Calculated properties

When a Cl atom (bonded to Zr; accepting an H bond from O; one of 4 alike) of intact adsorbed ZrCl4 on TiN(111), with a full layer of O in the places of the next N, and H on one O in three (coverage 1.08 per nm²) is calculated with r²SCAN ΔSCF on r²SCAN+rVV10 geometries (remark: its lab check passed, but had no case like this; an idealized termination), the core-level Cl 2p3/2 binding energy (from the Fermi level, calibrated to one measured line) is 198.54 eV.
We ran HSE06 ΔSCF on r²SCAN+rVV10 geometries on a Cl atom (bonded to Mo; one of 2 alike) of intact adsorbed MoO2Cl2 on fluorinated monoclinic HfO2(-111), with 18.3 F per nm² (coverage 0.76 per nm²) (remark: its lab check passed, but had no case like this; the surface is metastable, as it has a lower form; a bond of the surface opens) and found that its core-level Cl 2p3/2 binding energy (from the vacuum level of the adsorbate-free surface, calibrated to one measured line) is 206.20 eV.
We ran r²SCAN ΔSCF on r²SCAN+rVV10 geometries on a Cl atom (bonded to Al of the surface; accepting 4 H bonds from N) of reacted Si2Cl6 (split into Cl5H2NSi2 (with NH2 from the slab, with no bond to the surface) and Cl (on Al)) on AlN(0001) surface with 3/4 of the topmost Al atoms terminated by NH$_{2}$ and the remaining 1/4 by NH$_{3}$ (coverage = 1.00/nm2) (remark: its lab check passed, but had no case like this; the slab has an unscreened polarization field; the slab's own field lowers the top's lines by roughly 0.55 eV against the substrate's; other products may be lower) and found that its core-level Cl 2p3/2 binding energy (from the vacuum level of the adsorbate-free surface, calibrated to one measured line) is 202.95 eV.
When a Cl atom (in Cl5W; bonded to W, and to Rh of the surface; one of 3 alike) of reacted WCl6 (split into Cl5W (on Rh) and Cl (on Rh)) on pristine Rh(111) (coverage = 1.01/nm2) is calculated with PBEsol ΔSCF on r²SCAN+rVV10 geometries (remark: its lab check passed, but had no case like this; other products may be lower), the core-level Cl 2p3/2 binding energy (from the Fermi level, calibrated to one measured line) is 198.65 eV.
When a Cl atom (bonded to 3 Cu of the surface) of reacted Si2Cl6 (split into Cl5Si2 (on Cu) and Cl (on Cu)) on pristine Cu(111) (coverage = 1.14/nm2) is calculated with RPBE ΔSCF on r²SCAN+rVV10 geometries (remark: its lab check passed, but had no case like this; other products may be lower), the core-level Cl 2p3/2 binding energy (from the Fermi level, calibrated to one measured line) is 198.34 eV.
We ran r²SCAN ΔSCF on r²SCAN+rVV10 geometries on a Cl atom (in Cl2Hf; bonded to Hf; one of 2 alike) of the adsorbed product of the step N-H* + N-HfCl3* → (N)2HfCl2* + HCl (earlier: HfCl4 binds at N-H and loses Cl as HCl) on β-Si$_{3}$N$_{4}$(0001) slab terminated by 6.0 NH$_{2}$ and 6.0 NH per square nanometer of surface (coverage = 0.67/nm2) (remark: its lab check passed, but had no case like this; the product may have lower forms) and found that its core-level Cl 2p3/2 binding energy (from the vacuum level of the adsorbate-free surface, calibrated to one measured line) is 202.17 eV.
We ran PBEsol ΔSCF on r²SCAN+rVV10 geometries on a Cl atom (in Cl3W; bonded to W, and to Ru of the surface) of the adsorbed product of the step WCl4* → WCl3* + Cl* (earlier: WCl5 dissociates at its bond to Cl) on bare Ru(0001) (coverage 0.99 per nm²) (remark: its lab check passed, but had no case like this; the product may have lower forms) and found that its core-level Cl 2p3/2 binding energy (from the Fermi level, calibrated to one measured line) is 199.02 eV.
We ran r²SCAN ΔSCF on r²SCAN+rVV10 geometries on a Cl atom (bonded to Zr; accepting an H bond from O; one of 4 alike) of intact adsorbed ZrCl4 on hydroxylated α-cristobalite SiO$_{2}$(101) (single silanols, 4.9 OH/nm²) (coverage = 0.61/nm2) (remark: its lab check passed, but had no case like this) and found that its core-level Cl 2p3/2 binding energy (from the vacuum level of the adsorbate-free surface, calibrated to one measured line) is 204.05 eV.
We ran r²SCAN ΔSCF on r²SCAN+rVV10 geometries on a Cl atom (in Cl2MoO2; bonded to Mo; one of 2 alike) of reacted MoO2Cl2 (turned into Cl3MoO2 (with Cl from the slab, on Si)) on Si(100)-(2×1), with one Cl on each dimer atom (coverage 0.85 per nm²) (remark: its lab check passed, but had no case like this; other products may be lower; less sure, as electrons probably drifted into a level that the hole pulls down) and found that its core-level Cl 2p3/2 binding energy (from the vacuum level of the adsorbate-free surface, calibrated to one measured line) is 203.74 eV.
We ran PBEsol ΔSCF on r²SCAN+rVV10 geometries on a Cl atom (bonded to Mo) of intact adsorbed MoCl5 on pristine Ir(111) (coverage = 0.98/nm2) (remark: its lab check passed, but had no case like this; may be in another magnetic state; a charge-transfer final state, so the main line may lie higher) and found that its core-level Cl 2p3/2 binding energy (from the Fermi level, calibrated to one measured line) is 197.41 eV.
We ran r²SCAN ΔSCF on r²SCAN+rVV10 geometries on a Cl atom (bonded to Si of the surface) of reacted GaCl3 (split into Cl2Ga (on Ni and Si) and Cl (on Si)) on clean NiSi(010) (Pnma setting, b the shortest axis) (coverage = 0.89/nm2) (remark: its lab check passed, but had no case like this; the thin slab distorts; the surface is metastable, as it has a lower form; other products may be lower) and found that its core-level Cl 2p3/2 binding energy (from the Fermi level, calibrated to one measured line) is 198.46 eV.
We ran r²SCAN ΔSCF on r²SCAN+rVV10 geometries on a Cl atom (bonded to Al of the surface) of the adsorbed product of the step MoO2Cl2 → MoO2Cl* + Cl* on pristine Al(111) (coverage = 0.91/nm2) (remark: its lab check passed, but had no case like this; not fully relaxed in its magnetic state; the product may have lower forms) and found that its core-level Cl 2p3/2 binding energy (from the Fermi level, calibrated to one measured line) is 198.17 eV.
We ran r²SCAN ΔSCF on r²SCAN+rVV10 geometries on a Cl atom (bonded to Ta of the surface) of reacted SiH2Cl2 (split into ClH2Si (on Ta) and Cl (on Ta)) on clean, distorted cubic TaN(100) surface (coverage = 0.65/nm2) (remark: its lab check passed, but had no case like this; the thin slab distorts; the surface is metastable, as it has a lower form; the slab is probably too thin, so it may be 0.4 eV off; other products may be lower) and found that its core-level Cl 2p3/2 binding energy (from the Fermi level, calibrated to one measured line) is 198.45 eV.
We ran r²SCAN ΔSCF on r²SCAN+rVV10 geometries on a Cl atom (in Cl3Hf; bonded to Hf, and to Mo of the surface) of reacted HfCl4 (split into Cl3Hf (on Mo and O) and Cl (on Mo)) on Mo(110) surface with a 1/2 ML (2×1) oxygen overlayer in threefold sites (coverage = 0.89/nm2) (remark: its lab check passed, but had no case like this; other products may be lower) and found that its core-level Cl 2p3/2 binding energy (from the Fermi level, calibrated to one measured line) is 199.05 eV.
When a Cl atom (bonded to Ge of the surface) of reacted SiH2Cl2 (split into ClH2Si (on Ge) and Cl (on Ge)) on bare Ge(100) slab with p(2×2) dimer buckling (coverage = 0.78/nm2) is calculated with PBEsol ΔSCF on r²SCAN+rVV10 geometries (remark: its lab check passed, but had no case like this; other products may be lower), the core-level Cl 2p3/2 binding energy (from the vacuum level of the adsorbate-free surface, calibrated to one measured line) is 203.10 eV.
We ran PBEsol ΔSCF on r²SCAN+rVV10 geometries on a Cl atom (in Cl3Si; bonded to Si; one of 2 alike) of reacted SiCl4 (split into Cl3Si (on Al and O) and Cl (on Al)) on bare (0001) surface of α-Al$_{2}$O$_{3}$ (coverage = 0.73/nm2) (remark: its lab check passed, but had no case like this; other products may be lower) and found that its core-level Cl 2p3/2 binding energy (from the vacuum level of the adsorbate-free surface, calibrated to one measured line) is 205.12 eV.